Simulation summary

PET-OMat-S (machine-learned potential) predicts that PtPd2Tl in P4/mmm (remark: without LO-TO splitting) has a highest zone-center phonon frequency of 168 cm⁻¹.
rVV10 gives C6Cl4BrNO in P21 (remark: without LO-TO splitting) a highest zone-center phonon frequency of 1495 cm⁻¹.
DFT-PBEsol predicts that ordered Sc0.25In0.25Al0.5N in P4/mmm, No. 123 (remark: without LO-TO splitting) has a highest zone-center phonon frequency of 656 cm⁻¹.
PET-OMat-S (machine-learned potential) predicts that Rh4AuCd3 in P4/mmm, No. 123 (remark: without LO-TO splitting) has a highest zone-center phonon frequency of 202 cm⁻¹.
DFT (r2SCAN) predicts that CsSrH3 in Pm-3m, No. 221 (uniaxial strain ∥ [001]: +2%, transverse dimensions constant) (remark: without LO-TO splitting) has a highest zone-center phonon frequency of 1044 cm⁻¹.
CHGNet 0.3.0 (machine-learned potential) predicts that Hg7O3Cl2 in Pbcm (-2% biaxial strain in the (001) plane) (remark: without LO-TO splitting) has a highest zone-center phonon frequency of 395 cm⁻¹.
WC predicts that Sr3Mg4Y in P4/mmm, No. 123 (remark: without LO-TO splitting) has a highest zone-center phonon frequency of 203 cm⁻¹.
DFT-PBEsol predicts that ZnPtSn in F-43m, No. 216 (remark: without LO-TO splitting) has a highest zone-center phonon frequency of 164 cm⁻¹.
DFT (r2SCAN) predicts that ordered Sc0.6In0.4N in Immm, No. 71 (+1.5% (100) biaxial strain) (remark: without LO-TO splitting) has a highest zone-center phonon frequency of 604 cm⁻¹.
DFT-PBEsol predicts that Mg2CuAlS4 in I-42m (remark: without LO-TO splitting) has a highest zone-center phonon frequency of 420 cm⁻¹.
SevenNet-0 (machine-learned potential) gives Mg2LaSbO6 in R3 (remark: without LO-TO splitting) a highest zone-center phonon frequency of 642 cm⁻¹.
SevenNet-0 (machine-learned potential) gives Cd2Ti2SnO8 in C2/m, No. 12 (remark: without LO-TO splitting) a highest zone-center phonon frequency of 642 cm⁻¹.
DFT (LDA) gives PbZnTe2 in R3m (+1% biaxial strain in the (0001) plane) (remark: without LO-TO splitting) a highest zone-center phonon frequency of 208 cm⁻¹.
MACE-MPA-0 (machine-learned potential) predicts that RuFe2ZnC in P4/mmm, No. 123 (remark: without LO-TO splitting) has a highest zone-center phonon frequency of 542 cm⁻¹.
BEEF-vdW gives RuCuAl2 in P4/mmm, No. 123 (remark: without LO-TO splitting) a highest zone-center phonon frequency of 393 cm⁻¹.
MACE-MPA-0 (machine-learned potential) predicts that Mn2Fe3Zn3 in Pmmm, No. 47 (remark: without LO-TO splitting) has a highest zone-center phonon frequency of 242 cm⁻¹.